With DFT (PBEsol), we obtain for hexagonal RhCo (P6̄m2, No. 187) (+1.5% biaxial strain in the (11-20) plane, other dimensions held) a mean nearest-neighbor separation of 2.595 angstrom, a minimum first-shell distance around Rh of 2.595 angstrom and a largest Rh–ligand distance in the first coordination shell of 2.649 angstrom.
With DFT (PBEsol), we obtain for monoclinic Ta₂Nb₂Mo₂C₃ (C2/m, No. 12) (+3% biaxial strain in the (001) plane, other dimensions held) a mean nearest-neighbor separation of 2.154 angstrom, a minimum first-shell distance around Mo of 2.144 angstrom and a largest Mo–ligand distance in the first coordination shell of 2.164 angstrom.